DFT results

| Compound | Symmetry | Theory | Formation energy from the elements [eV atom⁻¹] |
|---|---|---|---|
| rubidium hexafluoroantimonate | P63mc, no. 186 | PBE | -2.52 |
| Ir2DyB2 | Fddd, no. 70 | PBE | -0.74 |